compound & case & functional & remark & change in E$_{ads}$ with respect to the pristine surface (positive = less strongly bound) [eV] \\
\hline
SiH2Cl2 adsorbed on Si-terminated NbSi2(10-12) precovered with 7.8 CH3O per nm² & 1.53 nm² cell & optB88-vdW//rev-vdW-DF2 & the same calculation in rev-vdW-DF2 missed its lab check on clean surfaces; the surface itself rearranges; an adsorbed state may be short-lived; it may split as it lands; it binds differently on the clean surface & 0.39 \\
SiH3 adsorbed on Ni/Si-terminated NiSi(111) precovered with 1.9 (EtCp) per nm² & 1.54 nm² cell & optB88-vdW//rev-vdW-DF2 & the same calculation in rev-vdW-DF2 missed its lab check on clean surfaces; the clean surface's cell may differ in width & -0.03 \\
Al adatom on the Rh(211) surface with an initial Al areal density of 5.6 nm⁻² & surface cell area 1.78 nm² & optB88-vdW//rev-vdW-DF2 & the same calculation in rev-vdW-DF2 missed its lab check on clean surfaces; the clean surface's cell may differ in width & 0.73 \\
CH$_{3}$CH$_{2}$I adsorbate on Ru(0001) with a preadsorbed Me-amd density of 3.1 nm⁻² & 1.59 nm² cell, Me-amd: N,N'-dimethylacetamidinate & r2SCAN+rVV10//rev-vdW-DF2 & the same calculation in rev-vdW-DF2 missed its lab check on clean surfaces; the clean surface's cell may differ in width & 0.78 \\
Si$_{2}$Cl$_{6}$ on the Si-terminated CoSi$_{2}$(111) surface bearing 3.4 acetylacetonate ligands per nm² & 1.49 nm² cell, acac: acetylacetonate & rev-vdW-DF2 & this method missed its lab check on clean surfaces; the surface itself rearranges; the layer rearranges into a lower form than its reference; the layer has a lower arrangement that the search missed; the clean surface's cell may differ in width & 0.05 \\
SiH$_{3}$Cl adsorbate on the silicon-terminated (10-12) face of TaSi$_{2}$ already covered by 11.8 additional silicon atoms per square nanometer & surface cell area 1.53 nm² & optB88-vdW//rev-vdW-DF2 & the same calculation in rev-vdW-DF2 missed its lab check on clean surfaces; it may split as it lands; it binds differently on the clean surface & 0.31 \\
chd adsorbed on Ir(111) precovered with 1.9 (MeCp) per nm² & 1.61 nm² cell, chd: 1,3-cyclohexadiene & RPBE//rev-vdW-DF2 & the same calculation in rev-vdW-DF2 missed its lab check on clean surfaces; the clean surface's cell may differ in width & 0.71 \\
AlI3 adsorbed on Al-terminated Al3Ti(110) precovered with 10.0 Cl per nm² & 1.4 nm² cell & r2SCAN+rVV10//rev-vdW-DF2 & the same calculation in rev-vdW-DF2 missed its lab check on clean surfaces; the surface itself rearranges; an adsorbed state may be short-lived; it may split as it lands; the layer has a lower arrangement that the search missed; may include a further rebuilding of the surface; it binds differently on the clean surface & 1.51 \\